Simulation summary

Ta4Cr7Mo (space group #35) (close pair) was studied in MS2 (remark: doubtful: it includes the strain energy of another functional's geometry), where its pairwise interaction energy ΔE_int (positive = repulsive) equals -0.028 eV.